Computed values

tetragonal Pd1 Pt2 Zn4 in I4/mmm | DFT (r2SCAN) | mean density of states in a window of roughly ±0.4 eV centred on E_F: 0.262 states/eV per atom
Sc2TiPt9 in P4/mmm, neutral Pt vacancy (site 2 of 4), 24-atom cell | hybrid DFT (HSE06) | mean density of states in a window of roughly ±0.4 eV centred on E_F: 0.400 states/eV per atom
tetragonal As1 Pt3 Y1 in I4mm, platinum-site gold (Au_Pt) (8-fold site), 1 in 15 | DFT (PBEsol) | mean density of states in a window of roughly ±0.4 eV centred on E_F: 0.440 states/eV per atom
V3Mo4 in R-3, neutral V vacancy, 28-atom cell | HISS | mean density of states in a window of roughly ±0.4 eV centred on E_F: 0.623 states/eV per atom
monoclinic iridium (Ir) in C2/m, neutral vacancy (V_Ir) (site 2 of 2), 27-atom cell | hybrid DFT (HSE06) | mean density of states in a window of roughly ±0.4 eV centred on E_F: 0.824 states/eV per atom
orthorhombic As2 Bi1 Sr5 in Fmmm, arsenic-site nickel (Ni_As), 1 in 8 | DFT (PBEsol) | mean density of states in a window of roughly ±0.4 eV centred on E_F: 0.320 states/eV per atom | spin polarization near E_F: 3.68 % | total magnetic moment per cell: 0.736 μ_B | largest local spin magnetic moment μ_spin: 0.065 μ_B
hexagonal Ir3 O12 Sr5 in P-62m, iridium-site ruthenium (Ru_Ir), 1 in 6 | hybrid DFT (HSE06) (remark: doubtful: the cells may be in different spin or electronic states, so their differences needn't come from the stated change) | mean density of states in a window of roughly ±0.4 eV centred on E_F: 0.074 states/eV per atom
tetragonal Al1 Na1 Si1 in P4/nmm, neutral sodium vacancy (V_Na), 24-atom cell | SCAN (remark: doubtful) | mean density of states in a window of roughly ±0.4 eV centred on E_F: 0.166 states/eV per atom
mitrofanovite Pt3Te4 in R-3m | DFT-LDA | mean density of states in a window of roughly ±0.4 eV centred on E_F: 0.339 states/eV per atom
triclinic Ag9 La1 Zn3 in P-1, silver-site cadmium (Cd_Ag) (10-fold site), 1 in 18 | N12 | mean density of states in a window of roughly ±0.4 eV centred on E_F: 0.434 states/eV per atom
tetragonal Ta8 W1 in I4/mmm, neutral tantalum vacancy (V_Ta) (14-fold site), 27-atom cell | r2SCAN+D3(BJ)-ATM | mean density of states in a window of roughly ±0.4 eV centred on E_F: 1.157 states/eV per atom
Ca2InGaN2 in P4mm, Cd substituting for Ga, 1 in 4 | vdW-DF-C09 (remark: doubtful) | mean density of states in a window of roughly ±0.4 eV centred on E_F: 0.180 states/eV per atom
tetragonal copper aluminate (CuAl2O4) in I41/amd | DFT (r2SCAN) | mean density of states in a window of roughly ±0.4 eV centred on E_F: 0.426 states/eV per atom | spin polarization near E_F: -96.71 % | largest local spin magnetic moment μ_spin: 0.668 μ_B
antiperovskite La3InO in Pm-3m, neutral oxygen vacancy (V_O), 40-atom cell | DFT (PBEsol) | mean density of states in a window of roughly ±0.4 eV centred on E_F: 0.787 states/eV per atom
Sr2CuO2Cl2 in I4/mmm, I substituting for Cl, 1 in 10 | r2SCAN+SOC | mean density of states in a window of roughly ±0.4 eV centred on E_F: 0.126 states/eV per atom
Zr4Ti2NbN7 in R-3m, C substituting for N (site 3 of 4), 14.3% C | hybrid DFT (HSE06) | mean density of states in a window of roughly ±0.4 eV centred on E_F: 0.286 states/eV per atom